compound & symmetry & theory & theoretical minimum direct energy gap [eV] \\
\hline
triclinic C$_{26}$H$_{26}$Br$_{2}$N$_{2}$S$_{3}$ & P$\bar{1}$ & MS0 & 1.122 \\
triclinic C$_{9}$H$_{8}$ClNO$_{3}$ & P$\bar{1}$ & HSE06+D3 & 4.413 \\